First-principles data

* monoclinic hafnium dioxide [P21/c, monoclinic], hydrogen-silicon pair (H(i)–Si(Hf)), q = -1, point group C1: RPBE at r2SCAN's lattice bond length Si-H (at the defect) 1.402 Å
* adsorbate-free Ir (111) facet, Si atom (in H3NSi3; bonded to H and N, and to 2 Ir of the surface; one of 2 alike) of reacted trisilylamine (split into H3NSi3 (on Ir) and 6 × H (on Ir)), surface coverage 0.98 nm⁻²: r2SCAN+rVV10 (remark: other products may be lower) bond length Si-H 1.48 Å, bond length Si-N 1.81 Å, shortest bond length Si-Ir (to the surface) 2.31 Å, longest bond length Si-Ir (to the surface) 2.35 Å, height above the adsorbate-free surface's top heavy atom 1.9 Å
* clean amorphous InGaZnO4 surface, Si atom (in H8NSi3; bonded to 3 H and N; Si-N 1.80 Å) of reacted trisilylamine (split into H8NSi3 (on O and Zn) and H (on Ga)), surface coverage 0.86 nm⁻²: r2SCAN+rVV10 (remark: one small patch, and a learned potential made the glass; other products may be lower) bond length Si-H 1.48 Å, height above the adsorbate-free surface's top heavy atom 1.1 Å
* H-terminated Si(100)-(2×1) (one H per dimer atom), Si atom (in H2ISi; bonded to 2 H and I, and to Si of the surface) of the adsorbed product of the step Si-H* + SiH2I2 → Si-SiH2I* + HI, surface coverage 0.85 nm⁻²: r2SCAN+rVV10 (remark: the product may have lower forms) bond length Si-H 1.48 Å, bond length Si-I 2.46 Å, bond length Si-Si (to the surface) 2.34 Å, height above the adsorbate-free surface's top heavy atom 2.3 Å
* bare CoSi2(111), ending in a Si-Co-Si trilayer, surface Si atom (bonded to H, 3 Co and 3 Si, and to Si of the adsorbate; 0.1 Å below the adsorbate-free surface's top heavy atom) beside reacted SiHCl3 (split into Cl2Si (on Co and Si), H (on Si) and Cl (on Co and Si)), coverage 0.91 per nm²: r2SCAN+rVV10 (remark: other products may be lower) bond length Si-H 1.61 Å, shortest bond length Si-Co 2.23 Å, longest bond length Si-Co 2.30 Å, shortest bond length Si-Si 2.53 Å, longest bond length Si-Si 2.61 Å, bond length Si-Si (to the adsorbate) 2.46 Å
* OH-terminated α-cristobalite SiO2(101) bearing 4.9 single Si–OH groups per square nanometer, Si atom (in C2H8NOSi; bonded to H, O and N, and to O of the surface) of the adsorbed product of the step O-SiH(NMe2)2* + H2O → O-SiH(NMe2)(OH)* + HNMe2 (earlier: SiH(NMe2)3 binds at O-H and loses NMe2 as HNMe2), surface coverage 0.61 nm⁻²: r2SCAN+rVV10 (remark: the product may have lower forms) bond length Si-H 1.48 Å, bond length Si-O 1.65 Å, bond length Si-N 1.70 Å, bond length Si-O (to the surface) 1.62 Å, height above the adsorbate-free surface's top heavy atom 1.4 Å
* (2×2)-O/Ru(0001) (0.25 ML, hcp hollow), Si atom (in SiH; bonded to H, and to O and 2 Ru of the surface) of reacted SiH3 (split into SiH2 (on O and Ru) and H (on Ru)), surface coverage 0.99 nm⁻²: r2SCAN+rVV10 (remark: other products may be lower) bond length Si-H 1.48 Å, bond length Si-O (to the surface) 1.62 Å, shortest bond length Si-Ru (to the surface) 2.40 Å, longest bond length Si-Ru (to the surface) 2.47 Å, height above the adsorbate-free surface's top heavy atom 0.8 Å
* gaseous dimethylsilane (SiH2Me2), Si atom (bonded to 2 H and 2 C), free molecule: r2SCAN+rVV10 bond length Si-H 1.49 Å, bond length Si-C 1.87 Å
* bare RuAl(110), Si atom (bonded to 2 H and 2 Cl) of intact adsorbed SiH2Cl2, coverage 1.00 per nm²: r2SCAN+rVV10 (remark: at best metastable, as a reacted form is lower) bond length Si-H 1.47 Å, bond length Si-Cl 2.06 Å, height above the adsorbate-free surface's top heavy atom 3.4 Å
* β-gallia [C2/m, monoclinic], hydrogen-silicon pair (H(i)–Si(Ga)), C1-symmetric defect at the 4-fold Ga site, q = 0: r2SCAN meta-GGA bond length Si-H (at the defect) 1.554 Å, net spin moment 0 μB
* adsorbate-free Mo (110) facet, Si atom (in SiH; bonded to H, and to 3 Mo of the surface) of reacted SiH2Cl2 (split into SiH2 (on Mo) and 2 × Cl (on Mo)), surface coverage 0.89 nm⁻²: r2SCAN+rVV10 (remark: other products may be lower) bond length Si-H 1.49 Å, shortest bond length Si-Mo (to the surface) 2.47 Å, longest bond length Si-Mo (to the surface) 2.53 Å, height above the adsorbate-free surface's top heavy atom 1.8 Å
* Si0.5Ge0.5(100)-(2×1), with one H on each dimer atom, surface Si atom (bonded to H, Si and Ge, and to C of the adsorbate; level with the adsorbate-free surface's top heavy atom) beside reacted hexafluorobutadiene (inserted into a surface Ge-Si bond), coverage 0.82 per nm²: r2SCAN+rVV10 (remark: one random arrangement of the alloy; other products may be lower) bond length Si-H 1.49 Å, bond length Si-Si 2.35 Å, bond length Si-Ge 2.40 Å, bond length Si-C (to the adsorbate) 1.95 Å
* a-Si3N4 with 4.3 NH2/nm² and 4.3 NH/nm², surface Si atom (bonded to H and 3 N; 2.2 Å below the adsorbate-free surface's top heavy atom) beside reacted SiHMe3 (split into C3H9Si (on N) and H (on Si)), surface coverage 0.86 nm⁻²: r2SCAN+rVV10 (remark: one small patch, and a learned potential made the glass; the surface is metastable, as it has a lower form; other products may be lower) bond length Si-H 1.48 Å, shortest bond length Si-N 1.71 Å, longest bond length Si-N 1.73 Å
* gaseous trisilane (Si3H8), Si atom (bonded to 3 H and Si; one of 2 alike), isolated molecule: r2SCAN+rVV10 bond length Si-H 1.48 Å, bond length Si-Si 2.34 Å
* adsorbate-free Rh (111) facet, Si atom (in SiH; bonded to H, and to 3 Rh of the surface; one of 2 alike) of reacted Si2H6 (split into H2Si2 (on Rh) and 4 × H (on Rh)), surface coverage 1.01 nm⁻²: r2SCAN+rVV10 (remark: other products may be lower) bond length Si-H 1.49 Å, shortest bond length Si-Rh (to the surface) 2.25 Å, longest bond length Si-Rh (to the surface) 2.31 Å, height above the adsorbate-free surface's top heavy atom 1.8 Å
* bare NiSi(010), in the setting Pnma, whose b is the shortest axis, Si atom (in ClH2Si; bonded to 2 H and Cl, and to Si of the surface) of reacted SiH2Cl2 (split into ClH2Si (on Ni and Si) and Cl (on Si)), coverage 0.89 per nm²: r2SCAN+rVV10 (remark: the thin slab distorts; the surface is metastable, as it has a lower form; other products may be lower) bond length Si-H 1.48 Å, bond length Si-Cl 2.15 Å, bond length Si-Si (to the surface) 2.32 Å, height above the adsorbate-free surface's top heavy atom 2.4 Å
* clean (110) surface of NiAl, Si atom (bonded to H and 3 N) of intact adsorbed SiH(NMe2)3, surface coverage 1.08 nm⁻²: r2SCAN+rVV10 (remark: at best metastable, as a reacted form is lower) bond length Si-H 1.47 Å, shortest bond length Si-N 1.71 Å, longest bond length Si-N 1.78 Å, height above the adsorbate-free surface's top heavy atom 3.1 Å
* sapphire (aluminium oxide), hydrogen-silicon pair (H(i)–Si(Al)), q = 0, point group C1: HSE06 at r2SCAN's lattice (remark: the structure may be metastable in r2SCAN) bond length Si-H (at the defect) 1.389 Å
* bare m-ZrO2(-111) surface, Si atom (in Cl2HSi; bonded to H and 2 Cl, and to O of the surface) of reacted SiHCl3 (split into Cl2HSi (on O and Zr) and Cl (on Zr)), surface coverage 0.75 nm⁻²: r2SCAN+rVV10 (remark: other products may be lower) bond length Si-H 1.46 Å, shortest bond length Si-Cl 2.08 Å, longest bond length Si-Cl 2.09 Å, bond length Si-O (to the surface) 1.60 Å, height above the adsorbate-free surface's top heavy atom 1.6 Å
* adsorbate-free Cu (111) facet, Si atom (in H2ISi; bonded to 2 H and I, and to 3 Cu of the surface) of reacted SiH2I2 (split into H2ISi (on Cu) and I (on Cu)), surface coverage 1.14 nm⁻²: r2SCAN+rVV10 (remark: other products may be lower) bond length Si-H 1.49 Å, bond length Si-I 2.79 Å, shortest bond length Si-Cu (to the surface) 2.37 Å, longest bond length Si-Cu (to the surface) 2.52 Å, height above the adsorbate-free surface's top heavy atom 2.0 Å
* bare AlN(10-10), Si atom (in C2H7Si; bonded to H and 2 C, and to N of the surface) of reacted SiHMe3 (split into C2H7Si (on Al and N) and CH3 (on Al)), coverage 1.08 per nm²: r2SCAN+rVV10 (remark: other products may be lower) bond length Si-H 1.58 Å, bond length Si-C 1.86 Å, bond length Si-N (to the surface) 1.74 Å, height above the adsorbate-free surface's top heavy atom 1.7 Å
* gaseous tris(dimethylamino)silane (SiH(NMe2)3), Si atom (bonded to H and 3 N), free molecule: r2SCAN+rVV10 bond length Si-H 1.49 Å, shortest bond length Si-N 1.71 Å, longest bond length Si-N 1.72 Å